{"formula": "BiSbTe3", "sg": "P2/m", "case": "C on Sb's site, an ordered alloy", "xc": "r2SCAN+rVV10", "d_min(C–Te), q = +1 [Å]": 2.08, "off-center distance of the C dopant, charge state +1 [Å]": 1.34, "d_min(C–Te), q = 0 [Å]": 2.09, "off-center distance of the C dopant, charge state 0 [Å]": 1.33, "d_min(C–Te), q = -1 [Å]": 2.24, "off-center distance of the C dopant, charge state -1 [Å]": 0.57}